LAK with a full core hole on r2SCAN geometries run on amorphous In-Ga-Zn-O (In:Ga:Zn = 1:4:1), O atom (neighbours Ga at 1.82 Å (which has 3 O), Ga at 1.84 Å (4 O); 2.78 Å from the defect) at an O vacancy (charge 0; the missing O was bonded to 1 In and 2 Ga; nearest metals Ga at 1.6 Å, Ga at 1.7 Å, In at 2.0 Å, Ga at 3.0 Å and Ga at 3.3 Å), 1 eV broadening, energy scale calibrated to ZnO's measured peak (remark: such values missed their lab check; a learned potential made the glass) finished: photon energy of the 5th of 5 absorption maxima at the oxygen K edge = 545.7 eV